compound  symmetry  method  calculated density [g/cm3]  formation energy with respect to competing phases [meV/atom]  total density of states (TDOS) at EF [per eV per atom]
CaNi2O4  Pnma  r²SCAN+U  5.33  10  0.28